Simulation summary

SnGe (P-6m2) | r2SCAN+SOC | density of states N(E) averaged over approximately E_F ± 0.2 eV: 0.027 states/eV per atom
C1 Hf1 Nb1 S1 (P-6m2) | HISS | density of states N(E) averaged over approximately E_F ± 0.2 eV: 0.268 states/eV per atom
Au2 Ca1 Mg2 (I4/mmm) | r2SCAN+rVV10 | density of states N(E) averaged over approximately E_F ± 0.2 eV: 0.418 states/eV per atom
Ga1 Hf1 Mo1 (Imma) | r²SCAN | density of states N(E) averaged over approximately E_F ± 0.2 eV: 0.648 states/eV per atom | Drude plasma energy ħω_p averaged over directions: 4.344 eV | bulk resistivity × MFP, directional mean: 12.54 10⁻¹⁶ Ω m²
Ba1 Ca1 Cu1 In1 (R3m) | LDA | density of states N(E) averaged over approximately E_F ± 0.2 eV: 0.737 states/eV per atom | Fermi velocity averaged over the Fermi surface: 3.341 10⁵ m/s
C2 Ge3 Sn1 (Cm), 2 GPa | PBEsol+SOC | density of states N(E) averaged over approximately E_F ± 0.2 eV: 0.283 states/eV per atom
Mo1 Re8 (I4/mmm) | GGA-PBEsol | density of states N(E) averaged over approximately E_F ± 0.2 eV: 1.010 states/eV per atom
Ba3 In2 Zn1 (P4/mmm), lattice parameters set to Ba3Mg2Zn values | r2SCAN+D4 | density of states N(E) averaged over approximately E_F ± 0.2 eV: 0.838 states/eV per atom